Computed values

Formula & Space group & Theory & DOS at E$_F$ [per eV per atom] \\
\hline
Mg$_6$GaSn & P4/mmm & r2SCAN & 0.35 \\